Computed values

orthorhombic TbIr₂B₂ (space group Fddd) by r2SCAN meta-GGA (remark: has imaginary modes; without LO-TO splitting) => highest-frequency Γ mode without LO–TO splitting 836 1/cm
orthorhombic Na₃BaSr₂Sb₃ (space group Amm2) by r²SCAN+rVV10 (remark: without LO-TO splitting) => highest-frequency Γ mode without LO–TO splitting 195 1/cm
W3MoTe6Se2 (space group P-6m2) by r²SCAN+rVV10 (remark: without LO-TO splitting) => highest-frequency Γ mode without LO–TO splitting 295 1/cm
triclinic ordered Mn₂Ga₀.₅Al₀.₅ (space group P1̄) by r2SCAN meta-GGA (remark: without LO-TO splitting) => highest-frequency Γ mode without LO–TO splitting 315 1/cm